Calculated properties

formula  symmetry  functional  magnetic moment [μB/atom]
ZnIn2SnAs4  I-42m  DFT (r2SCAN)  0.0
SrMg3GeN4  I4_1/a  hybrid DFT (HSE06)  0.0